Simulation summary

Compound	Case	Method	Remark	Solute segregation energy with respect to the most stable solute site in bulk Mo (negative for attraction) [eV]
interstitial O at an asymmetric Σ33 GB in bcc Mo, 33.6° (-2 -13 5)/(-3 -3 2)	site ranked 2 of 90 by stability with a machine-learned interatomic potential (1 = most stable), 0.72 solute atoms/nm²	DFT (r2SCAN)	not checked against measurements	-2.58